According to PBEsol, Al substituting for Zn (4-fold site) in Zn4As2Se (Cmcm) (1 in 16) has an a of 6.471 Å, a cell length b of 11.18 Å, a lattice parameter c of 8.020 Å, an average distance from the dopant site to its 4 nearest neighbors of 2.479 Å and a volumetric strain based on volume per atom of 0.134 %. At the r2SCAN+D3(BJ) level, substitutional Sb on the Bi site (Sb(Bi)) in rhombohedral Bi2Se3 (1 out of 14) shows an a of 4.136 Å, a lattice parameter c of 29.40 Å, an average distance from the dopant site to its 6 nearest neighbors of 2.924 Å and a volumetric strain based on volume per atom of -0.323 %. At the HSE06 level, Co1 Na1 Ni2 O6 (C2/m, No. 12) shows an a of 4.792 Å, a cell length b of 8.289 Å and a lattice parameter c of 5.890 Å. At the r2SCAN level, substitutional Zn on the Pt site (Zn(Pt)) in Pt1 Rh2 Ru1 (I4/mmm, No. 139) (20% Zn doping) shows an a of 3.817 Å, a lattice parameter c of 7.648 Å, an average distance from the dopant site to its 12 nearest neighbors of 2.683 Å and a volumetric strain based on volume per atom of -0.646 %. According to r2SCAN, YPd6Ga4 (P-6m2) has an a of 7.312 Å and a lattice parameter c of 3.849 Å. At the r2SCAN level, substitutional Ge on the In site (Ge(In)) in As4 In2 Mg1 Sn1 (I-42m, No. 121) (1 out of 10) shows an a of 6.091 Å, a lattice parameter c of 12.07 Å, an average distance from the dopant site to its 4 nearest neighbors of 2.529 Å and a volumetric strain based on volume per atom of -0.257 %. According to r2SCAN, Rh substituting for V in paramontroseite VO2 (Pnma) (1 in 8) has an a of 9.281 Å, a cell length b of 2.861 Å, a lattice parameter c of 4.807 Å, an average distance from the dopant site to its 6 nearest neighbors of 2.005 Å and a volumetric strain based on volume per atom of 0.814 %. According to r2SCAN, Co1 Ni6 Sb1 (P4/mmm, No. 123) has an a of 3.605 Å, a lattice parameter c of 7.169 Å, a mass density of 9.497 g/cm³, an avg. NN distance rNN of 2.486 Å and an avg. distance from Ni to its 12 NNs of 2.545 Å. At the r2SCAN level, Cu1 Ir1 S2 (R-3m, No. 166) shows an a of 3.587 Å, a lattice parameter c of 19.81 Å, a mass density of 7.220 g/cm³, an avg. NN distance rNN of 2.197 Å and a closest atom–atom distance of 2.137 Å. According to r2SCAN, Bi substituting for Se in a sheet of ZrSeTe (1 in 12) has an a of 3.910 Å, a vertical distance between the top and bottom atoms of 3.793 Å, an average distance from the dopant site to its 3 nearest neighbors of 2.944 Å and a relative variation of the area per atom of -0.681 %. At the r2SCAN level, Ti substituting for Sc (site 3 of 3) in Sc3InN4 (Cmmm) (1 in 12) shows an a of 6.389 Å, a cell length b of 12.80 Å, a lattice parameter c of 4.526 Å, an average distance from the dopant site to its 6 nearest neighbors of 2.185 Å and a volumetric strain based on volume per atom of -1.207 %. At the r2SCAN level, B4 Mo2 Nb1 V1 (Amm2, No. 38) shows an a of 6.146 Å, a cell length b of 3.168 Å, a lattice parameter c of 8.430 Å, a mass density of 7.668 g/cm³, an avg. NN distance rNN of 2.065 Å and a closest atom–atom distance of 1.795 Å. At the HSE06 level, substitutional Ge on the I site (Ge(I)) in Cs1 I1 O3 (Pmn21, No. 31) (1 out of 6) shows an a of 6.616 Å, a cell length b of 4.815 Å, a lattice parameter c of 6.776 Å, an average distance from the dopant site to its 3 nearest neighbors of 1.704 Å and a volumetric strain based on volume per atom of 1.354 %. According to HSE06, substitutional Ta on the vanadium site (Ta(V)) in wolframite-type InVO4 (1 out of 4) has an a of 4.758 Å, a cell length b of 5.686 Å, a lattice parameter c of 4.986 Å, an average distance from the dopant site to its 6 nearest neighbors of 1.983 Å and a volumetric strain based on volume per atom of 3.030 %. At the r2SCAN level, substitutional Hg on the In site (Hg(In)) in Al1 Ga3 In4 Se8 (P-42m, No. 111) (1 out of 8) shows an a of 8.246 Å, a lattice parameter c of 6.088 Å, an average distance from the dopant site to its 6 nearest neighbors of 3.151 Å and a volumetric strain based on volume per atom of 0.242 %. According to r2SCAN, In1 N1 Zr3 (Cmcm, No. 63) has an a of 3.386 Å, a cell length b of 11.92 Å and a lattice parameter c of 9.183 Å.